Computed values

| Formula | System | Method | Remark | Harmonic normal-mode frequency [cm-1] |
|---|---|---|---|---|
| β-Si3N4(0001) with 6.0 NH2 and 6.0 NH per nm² | band of the antisymmetric N-H stretch of NH2 bonded to Si (one mode per cell) at the reacting site after the step Ru(dmbd)(CO)3 → Ru(dmbd)(CO)2* + CO (dmbd = 2,3-dimethylbutadiene), 1.5 nm² cell | rev-vdW-DF2 | such values missed their lab check in r2SCAN+rVV10; the product may have lower forms | 3454 |